Relaxed structures from a DFT study of Pb on Ge's site at the 90° Shockley partial in Ge (Fd-3m)

They can include metastable forms and reference structures, such as a clean host or a free molecule. Learned potentials proposed many of the starting structures, and made any amorphous part.

The defect in the dipole's cell (Ge575Pb), relaxed in r2SCAN:
576
Lattice="19.6782 -19.7375 0.0104 21.9969 19.7375 -0.0297 0 0 16.0607" pbc="T T T"
Ge 20.513 -16.856 0.013
Ge 22.792 -16.017 0.013
Ge 15.738 -13.56 0.01
Ge 22.698 -13.559 0.009
Ge 18.057 -12.734 0.013
Ge 24.976 -12.692 0.007
Ge 18.024 -10.266 0.009
Ge 24.948 -10.25 0.003
Ge 20.346 -9.448 0.007
Ge 20.374 -6.986 0.007
Ge 27.268 -6.993 -0.005
Ge 15.733 -6.154 0.001
Ge 22.698 -6.164 0.003
Ge 29.576 -6.192 0.018
Ge 8.611 -6.138 0.008
Ge 15.833 -3.686 0.002
Ge 22.799 -3.702 0.003
Ge 29.61 -3.746 0.027
Ge 3.831 -2.877 0.019
Ge 18.206 -2.877 0.001
Ge 25.13 -2.88 -0.006
Ge 18.519 -0.425 0.009
Ge 1.133 0.414 0.029
Ge 20.852 0.418 -0.011
Ge 7.676 2.92 -0.005
Ge 21.146 2.87 0.001
Ge 14.357 3.021 0.017
Ge 30.566 3.584 0.01
Ge 23.493 3.701 -0.001
Ge 16.659 3.766 0.003
Ge 30.646 6.093 0.014
Ge 16.72 6.202 0.006
Ge 23.607 6.162 -0.002
Ge 19.026 7.006 -0.001
Ge 25.949 6.973 0
Ge 25.982 9.443 -0.003
Ge 12.159 9.459 -0.013
Ge 19.048 9.454 0.001
Ge 14.459 10.256 0.024
Ge 21.352 10.279 -0.008
Ge 28.315 10.261 0.008
Ge 21.317 12.735 -0.011
Ge 28.29 12.74 -0.006
Ge 16.72 13.509 -0.014
Ge 23.621 13.563 -0.012
Ge 23.526 16.023 -0.014
Ge 18.905 16.818 -0.019
Ge 3.498 -0.413 0.08
Ge 7.952 0.452 0.071
Ge 14.433 12.688 0.059
Ge 31.923 -2.981 0.157
Ge 13.924 0.644 0.275
Ge 32.486 -0.636 0.689
Ge 11.605 0.651 1.304
Ge 34.807 -0.608 1.725
Ge 11.044 3.004 1.841
Ge 12.198 -6.079 1.942
Ge 12.233 -3.574 1.875
Ge 24.334 0.405 1.938
Ge 8.718 7.07 1.937
Ge 17.055 -16.862 2.021
Ge 19.347 -16.018 2.023
Ge 19.236 -13.559 2.017
Ge 26.127 -13.525 1.999
Ge 14.522 -12.757 2.017
Ge 21.538 -12.733 2.014
Ge 14.518 -10.269 2.01
Ge 21.502 -10.276 2.011
Ge 28.378 -10.246 1.982
Ge 30.692 -9.492 2.002
Ge 9.837 -9.428 2.025
Ge 16.853 -9.445 2.019
Ge 23.804 -9.442 2.012
Ge 30.684 -7.073 2.01
Ge 16.881 -6.97 2.022
Ge 23.828 -6.992 2.011
Ge 9.842 -6.919 2.012
Ge 19.224 -6.162 2.017
Ge 26.136 -6.178 2.004
Ge 5.035 -3.688 2.033
Ge 19.327 -3.697 2.021
Ge 26.22 -3.729 2.005
Ge 35.225 -3.005 2.01
Ge 21.675 -2.873 2.009
Ge 28.528 -2.935 2.042
Ge 7.356 -2.824 2.043
Ge 14.678 -2.814 1.987
Ge 28.761 -0.483 1.959
Ge 21.963 -0.419 1.99
Ge 17.49 0.425 2.039
Ge 39.372 0.41 1.984
Ge 4.27 2.888 2.014
Ge 17.716 2.882 2.015
Ge 24.649 2.859 1.994
Pb 34.126 3.489 1.983
Ge 27.042 3.643 1.989
Ge 20.037 3.706 2.011
Ge 6.513 3.771 1.98
Ge 13.272 3.9 1.997
Ge 27.124 6.126 1.996
Ge 20.144 6.162 2.007
Ge 34.155 6.208 1.99
Ge 13.299 6.305 2.011
Ge 29.485 6.924 2.037
Ge 15.609 7.036 2.014
Ge 22.464 6.993 2.005
Ge 29.507 9.43 2.013
Ge 15.612 9.462 2.026
Ge 22.5 9.455 2.004
Ge 17.904 10.28 2.008
Ge 24.821 10.279 2.002
Ge 17.866 12.723 2.007
Ge 24.796 12.746 2
Ge 20.156 13.548 2
Ge 27.116 13.581 2.002
Ge 20.059 15.996 1.991
Ge 22.334 16.844 1.991
Ge 22.022 19.307 2
Ge 32.972 -6.277 2.104
Ge 15.177 -0.383 2.085
Ge 4.672 0.436 2.087
Ge 31.499 2.697 2.114
Ge 32.96 -3.852 2.164
Ge 7.086 -0.353 2.196
Ge 31.041 0.296 2.412
Ge 11.741 -0.355 3.607
Ge 11.13 -2.762 3.91
Ge 38.201 -0.458 3.943
Ge 35.799 0.322 3.856
Ge 27.649 0.375 3.945
Ge 9.889 3.857 3.861
Ge 9.874 6.28 3.921
Ge 20.522 -16.852 4.031
Ge 22.798 -16.009 4.03
Ge 15.73 -13.58 4.021
Ge 22.693 -13.559 4.023
Ge 18.051 -12.749 4.022
Ge 24.979 -12.728 4.017
Ge 10.997 -10.272 4.043
Ge 18.024 -10.28 4.021
Ge 24.939 -10.285 4.015
Ge 20.345 -9.459 4.02
Ge 27.231 -9.467 3.998
Ge 13.336 -9.42 4.01
Ge 20.376 -6.997 4.019
Ge 27.231 -7.041 4.01
Ge 13.351 -6.917 3.986
Ge 29.541 -6.31 4.014
Ge 22.695 -6.167 4.017
Ge 15.714 -6.126 4.027
Ge 8.681 -6.05 4.031
Ge 29.565 -3.906 4.028
Ge 36.337 -3.771 4.043
Ge 22.796 -3.711 4.014
Ge 15.788 -3.645 4.035
Ge 8.669 -3.529 4.023
Ge 3.801 -2.887 4.031
Ge 18.182 -2.861 4.03
Ge 25.117 -2.888 4.01
Ge 3.479 -0.423 4.036
Ge 25.337 -0.431 3.988
Ge 1.153 0.423 4.01
Ge 20.87 0.416 4.034
Ge 14.293 2.91 3.981
Ge 21.159 2.871 4.015
Ge 7.625 3.019 4.014
Ge 16.605 3.713 4.018
Ge 23.507 3.698 4.004
Ge 37.857 3.687 4.011
Ge 16.698 6.166 4.02
Ge 23.619 6.165 4.006
Ge 19.008 6.983 4.013
Ge 25.964 6.979 4.002
Ge 32.988 6.967 4.028
Ge 12.161 7.074 4.015
Ge 19.037 9.434 4.011
Ge 12.153 9.492 4.022
Ge 26.002 9.459 4.004
Ge 14.467 10.246 4.041
Ge 21.341 10.267 4.012
Ge 28.34 10.296 4.013
Ge 21.308 12.724 4.009
Ge 28.338 12.793 4.005
Ge 16.72 13.524 4.024
Ge 23.61 13.551 4.005
Ge 23.506 16.009 3.999
Ge 18.912 16.832 4.001
Ge 18.498 -0.408 4.087
Ge 14.034 0.448 4.064
Ge 28.123 2.812 4.055
Ge 35.583 2.773 4.11
Ge 30.641 6.083 4.077
Ge 14.45 12.667 4.076
Ge 31.796 -3.012 4.186
Ge 30.552 3.574 4.176
Ge 8.052 0.63 4.299
Ge 31.224 -0.664 4.725
Ge 10.361 0.643 5.342
Ge 28.907 -0.651 5.754
Ge 39.364 0.408 5.947
Ge 10.923 2.984 5.869
Ge 17.056 -16.862 6.046
Ge 19.349 -16.026 6.046
Ge 19.229 -13.566 6.035
Ge 26.125 -13.51 6.039
Ge 14.556 -12.739 6.029
Ge 21.533 -12.74 6.033
Ge 14.527 -10.26 6.014
Ge 21.494 -10.284 6.031
Ge 28.384 -10.259 6.001
Ge 23.797 -9.458 6.023
Ge 30.684 -9.463 6.038
Ge 9.83 -9.423 6.047
Ge 16.861 -9.446 6.025
Ge 16.89 -6.976 6.023
Ge 23.815 -7.011 6.025
Ge 30.677 -7.043 6.046
Ge 9.84 -6.923 6.04
Ge 19.232 -6.167 6.025
Ge 26.12 -6.207 6.018
Ge 12.191 -6.085 6.011
Ge 26.177 -3.772 6.021
Ge 5.017 -3.71 6.027
Ge 19.339 -3.705 6.024
Ge 12.22 -3.583 5.985
Ge 28.479 -3.029 6.01
Ge 21.685 -2.875 6.024
Ge 35.169 -2.938 6.035
Ge 7.317 -2.82 6.019
Ge 34.893 -0.476 5.959
Ge 21.978 -0.423 6.036
Ge 24.31 0.42 6.018
Ge 4.276 2.9 6.027
Ge 17.702 2.874 6.029
Ge 24.614 2.873 6.029
Ge 13.232 3.745 5.997
Ge 20.033 3.698 6.02
Ge 26.979 3.686 6.035
Ge 6.524 3.794 6.042
Ge 34.234 6.143 6.011
Ge 13.267 6.19 6.006
Ge 20.141 6.159 6.02
Ge 27.105 6.156 6.023
Ge 8.733 7.047 5.956
Ge 15.574 6.991 6.028
Ge 22.466 6.982 6.016
Ge 15.594 9.43 6.045
Ge 22.499 9.444 6.016
Ge 29.496 9.454 6.03
Ge 17.896 10.247 6.019
Ge 24.821 10.265 6.014
Ge 17.87 12.689 6.016
Ge 24.79 12.732 6.01
Ge 20.151 13.55 6.015
Ge 27.108 13.562 6.011
Ge 20.064 16.006 6.014
Ge 22.344 16.849 6.009
Ge 22.048 19.316 5.985
Ge 32.976 -6.273 6.09
Ge 32.95 -3.854 6.145
Ge 14.632 -2.812 6.068
Ge 6.806 -0.382 6.128
Ge 4.503 0.433 6.067
Ge 17.318 0.43 6.096
Ge 31.994 2.794 6.133
Ge 34.326 3.662 6.059
Ge 29.462 6.963 6.053
Ge 14.893 -0.344 6.203
Ge 32.614 0.38 6.427
Ge 10.23 -0.387 7.619
Ge 10.851 -2.799 7.916
Ge 27.941 0.342 7.854
Ge 36.041 0.377 7.924
Ge 9.893 3.845 7.91
Ge 22.801 -16.015 8.047
Ge 15.739 -13.567 8.043
Ge 22.7 -13.558 8.04
Ge 18.057 -12.737 8.044
Ge 24.978 -12.691 8.037
Ge 11.007 -10.293 8.045
Ge 18.022 -10.269 8.04
Ge 24.949 -10.249 8.034
Ge 13.344 -9.453 8.024
Ge 20.344 -9.45 8.038
Ge 27.25 -9.432 8.009
Ge 13.376 -6.964 8.001
Ge 20.374 -6.987 8.039
Ge 27.268 -6.993 8.026
Ge 15.731 -6.159 8.032
Ge 22.698 -6.164 8.034
Ge 29.575 -6.193 8.049
Ge 8.609 -6.135 8.043
Ge 36.326 -3.805 8.015
Ge 8.527 -3.66 8.03
Ge 15.832 -3.689 8.033
Ge 22.802 -3.702 8.035
Ge 18.204 -2.879 8.033
Ge 25.133 -2.879 8.027
Ge 18.517 -0.426 8.04
Ge 25.515 -0.434 7.96
Ge 38.346 -0.438 7.985
Ge 20.85 0.417 8.022
Ge 28.203 2.81 7.985
Ge 7.679 2.92 8.023
Ge 21.142 2.87 8.035
Ge 14.355 3.021 8.046
Ge 23.486 3.701 8.036
Ge 37.835 3.704 8.026
Ge 16.657 3.766 8.033
Ge 30.651 6.086 8.042
Ge 16.719 6.202 8.036
Ge 23.606 6.162 8.03
Ge 9.867 6.266 7.965
Ge 32.999 6.936 8.017
Ge 12.165 7.038 8.009
Ge 19.025 7.006 8.028
Ge 25.948 6.975 8.032
Ge 25.981 9.444 8.029
Ge 12.159 9.458 8.017
Ge 19.047 9.453 8.03
Ge 21.351 10.279 8.023
Ge 28.314 10.261 8.04
Ge 21.317 12.736 8.022
Ge 28.29 12.74 8.026
Ge 16.723 13.5 8.017
Ge 23.621 13.563 8.019
Ge 23.526 16.023 8.018
Ge 18.896 16.831 8.014
Ge 20.525 -16.855 8.052
Ge 29.609 -3.748 8.057
Ge 3.831 -2.877 8.051
Ge 3.501 -0.413 8.113
Ge 1.137 0.414 8.063
Ge 7.953 0.453 8.101
Ge 35.529 2.817 8.053
Ge 30.621 3.582 8.065
Ge 14.459 10.254 8.054
Ge 14.434 12.685 8.089
Ge 31.92 -2.988 8.185
Ge 13.923 0.644 8.305
Ge 32.484 -0.645 8.71
Ge 11.604 0.652 9.334
Ge 34.795 -0.636 9.752
Ge 12.232 -3.575 9.905
Ge 11.044 3.004 9.871
Ge 19.24 -13.557 10.048
Ge 26.128 -13.524 10.029
Ge 14.506 -12.797 10.048
Ge 21.542 -12.73 10.045
Ge 14.502 -10.298 10.04
Ge 21.504 -10.273 10.042
Ge 28.378 -10.247 10.013
Ge 16.841 -9.464 10.049
Ge 30.692 -9.494 10.033
Ge 23.807 -9.438 10.043
Ge 30.683 -7.076 10.04
Ge 23.834 -6.987 10.041
Ge 9.843 -6.923 10.042
Ge 19.219 -6.17 10.048
Ge 26.143 -6.169 10.034
Ge 12.197 -6.08 9.973
Ge 26.234 -3.716 10.036
Ge 35.222 -3.025 10.039
Ge 21.673 -2.875 10.04
Ge 14.676 -2.815 10.017
Ge 28.805 -0.45 9.992
Ge 21.963 -0.421 10.021
Ge 24.335 0.405 9.968
Ge 39.372 0.418 10.016
Ge 4.28 2.889 10.044
Ge 17.711 2.881 10.046
Ge 24.652 2.859 10.024
Ge 34.173 3.53 10.027
Ge 27.05 3.643 10.019
Ge 20.03 3.706 10.041
Ge 6.521 3.772 10.01
Ge 13.272 3.9 10.028
Ge 27.127 6.126 10.026
Ge 34.16 6.053 10.022
Ge 20.142 6.163 10.037
Ge 13.299 6.305 10.041
Ge 15.608 7.035 10.045
Ge 22.462 6.994 10.035
Ge 8.719 7.07 9.968
Ge 29.507 9.425 10.044
Ge 22.498 9.455 10.034
Ge 17.905 10.276 10.039
Ge 24.819 10.28 10.032
Ge 17.868 12.718 10.037
Ge 24.795 12.747 10.03
Ge 20.154 13.553 10.03
Ge 27.115 13.581 10.032
Ge 20.054 16.004 10.022
Ge 22.332 16.846 10.022
Ge 22.021 19.308 10.032
Ge 17.056 -16.854 10.051
Ge 19.35 -16.015 10.054
Ge 9.838 -9.435 10.055
Ge 16.874 -6.983 10.052
Ge 32.97 -6.282 10.134
Ge 5.036 -3.687 10.064
Ge 19.325 -3.702 10.051
Ge 28.547 -2.912 10.073
Ge 7.355 -2.82 10.073
Ge 15.175 -0.384 10.115
Ge 4.677 0.437 10.118
Ge 17.488 0.424 10.069
Ge 31.71 2.76 10.143
Ge 29.491 6.919 10.067
Ge 15.612 9.462 10.057
Ge 32.955 -3.859 10.194
Ge 7.088 -0.35 10.226
Ge 31.101 0.351 10.446
Ge 11.74 -0.354 11.637
Ge 11.13 -2.761 11.939
Ge 35.759 0.347 11.853
Ge 9.891 3.857 11.893
Ge 15.731 -13.586 12.049
Ge 24.982 -12.725 12.047
Ge 24.941 -10.282 12.045
Ge 20.344 -9.46 12.049
Ge 27.233 -9.464 12.028
Ge 13.334 -9.427 12.038
Ge 20.376 -6.998 12.049
Ge 27.234 -7.038 12.04
Ge 13.35 -6.922 12.015
Ge 29.544 -6.307 12.044
Ge 22.696 -6.167 12.047
Ge 22.799 -3.71 12.043
Ge 25.121 -2.885 12.039
Ge 25.345 -0.429 12.015
Ge 38.178 -0.44 11.965
Ge 1.158 0.423 12.037
Ge 27.66 0.38 11.969
Ge 35.49 2.822 11.988
Ge 14.291 2.91 12.012
Ge 21.155 2.871 12.041
Ge 7.627 3.019 12.046
Ge 16.602 3.713 12.049
Ge 23.501 3.698 12.028
Ge 37.817 3.681 12.017
Ge 23.618 6.165 12.035
Ge 9.874 6.28 11.952
Ge 32.999 6.925 12.042
Ge 19.007 6.983 12.044
Ge 25.964 6.98 12.03
Ge 12.161 7.074 12.046
Ge 19.036 9.434 12.043
Ge 26 9.46 12.032
Ge 21.34 10.268 12.042
Ge 28.339 10.296 12.041
Ge 21.308 12.724 12.037
Ge 28.338 12.793 12.033
Ge 23.609 13.552 12.035
Ge 23.506 16.009 12.028
Ge 18.902 16.844 12.029
Ge 20.535 -16.851 12.053
Ge 22.808 -16.007 12.057
Ge 22.696 -13.557 12.053
Ge 18.051 -12.751 12.052
Ge 11.005 -10.3 12.057
Ge 18.022 -10.284 12.051
Ge 15.712 -6.13 12.057
Ge 8.68 -6.046 12.056
Ge 29.569 -3.902 12.057
Ge 36.338 -3.781 12.07
Ge 15.787 -3.648 12.064
Ge 8.669 -3.527 12.051
Ge 3.802 -2.888 12.06
Ge 18.181 -2.863 12.059
Ge 3.483 -0.423 12.064
Ge 18.496 -0.41 12.116
Ge 14.033 0.448 12.094
Ge 20.867 0.416 12.063
Ge 28.159 2.812 12.067
Ge 30.645 6.079 12.11
Ge 16.697 6.166 12.051
Ge 12.153 9.492 12.053
Ge 14.467 10.245 12.072
Ge 14.449 12.666 12.107
Ge 16.721 13.517 12.054
Ge 31.798 -3.005 12.215
Ge 30.609 3.573 12.181
Ge 8.053 0.631 12.331
Ge 31.235 -0.653 12.753
Ge 10.361 0.643 13.373
Ge 28.912 -0.647 13.78
Ge 10.923 2.984 13.902
Ge 17.058 -16.862 14.046
Ge 14.528 -10.26 14.044
Ge 28.385 -10.258 14.031
Ge 26.121 -6.205 14.048
Ge 12.191 -6.085 14.038
Ge 12.22 -3.583 14.014
Ge 28.483 -3.025 14.039
Ge 7.318 -2.82 14.049
Ge 34.889 -0.48 13.968
Ge 24.31 0.42 14.042
Ge 39.364 0.407 13.967
Ge 24.615 2.873 14.045
Ge 13.232 3.745 14.029
Ge 20.033 3.698 14.049
Ge 26.98 3.686 14.037
Ge 34.326 3.663 14.018
Ge 34.235 6.145 14.045
Ge 13.267 6.19 14.037
Ge 27.105 6.155 14.049
Ge 8.733 7.048 13.987
Ge 22.466 6.982 14.045
Ge 22.499 9.444 14.045
Ge 24.821 10.264 14.043
Ge 17.87 12.689 14.048
Ge 24.79 12.732 14.039
Ge 20.151 13.55 14.042
Ge 27.108 13.562 14.04
Ge 20.064 16.005 14.035
Ge 22.344 16.849 14.037
Ge 22.048 19.316 14.007
Ge 19.351 -16.026 14.054
Ge 19.23 -13.566 14.063
Ge 26.125 -13.509 14.069
Ge 14.557 -12.739 14.055
Ge 21.533 -12.74 14.062
Ge 21.495 -10.283 14.06
Ge 23.797 -9.457 14.052
Ge 30.684 -9.463 14.068
Ge 9.83 -9.422 14.055
Ge 16.861 -9.445 14.056
Ge 16.89 -6.976 14.052
Ge 23.816 -7.009 14.055
Ge 30.677 -7.043 14.076
Ge 9.839 -6.923 14.058
Ge 32.975 -6.271 14.12
Ge 19.232 -6.166 14.055
Ge 26.179 -3.769 14.051
Ge 5.017 -3.71 14.057
Ge 19.339 -3.705 14.053
Ge 21.685 -2.875 14.052
Ge 35.167 -2.941 14.052
Ge 14.632 -2.812 14.097
Ge 21.978 -0.423 14.063
Ge 4.503 0.433 14.097
Ge 17.318 0.43 14.126
Ge 4.276 2.901 14.058
Ge 17.702 2.874 14.059
Ge 6.525 3.794 14.073
Ge 20.141 6.159 14.05
Ge 15.574 6.991 14.06
Ge 29.462 6.964 14.081
Ge 15.594 9.431 14.077
Ge 29.496 9.454 14.057
Ge 17.895 10.247 14.052
Ge 32.948 -3.852 14.175
Ge 6.806 -0.382 14.159
Ge 14.892 -0.345 14.233
Ge 31.997 2.796 14.171
Ge 32.617 0.383 14.467
Ge 10.23 -0.387 15.651
Ge 10.851 -2.8 15.946
Ge 27.93 0.338 15.878
Ge 36.068 0.336 15.92
Ge 35.629 2.764 15.923
Ge 9.892 3.844 15.942
Ge 27.25 -9.433 16.039
Ge 13.378 -6.959 16.029
Ge 36.324 -3.794 16.043
Ge 38.367 -0.458 16.007
Ge 25.508 -0.436 15.986
Ge 28.168 2.81 15.997
Ge 37.879 3.71 16.031
Ge 9.866 6.266 15.996
Ge 12.165 7.039 16.04
Ge 32.987 6.98 16.03
Ge 10.998 -10.264 16.059
Ge 13.345 -9.446 16.052
Ge 8.528 -3.663 16.058
